DFT results

| compound | case | method | remark | core-level Mg 2p3/2 binding energy (from the vacuum level of the adsorbate-free surface, calibrated to one measured line) [eV] |
|---|---|---|---|---|
| bare MgO(100) | surface Mg atom (bonded to 5 O, and to F of the adsorbate; 2.2 Å below the adsorbate-free surface's top heavy atom) beside reacted CF2 (split into CO (with O from the slab, on Mg) and 2 × F (on Mg)), coverage 0.71 per nm² | r²SCAN ΔSCF on r²SCAN+rVV10 geometries | its lab check passed, but had no case like this; its calibration, in a metal, may not carry over; other products may be lower | 53.46 |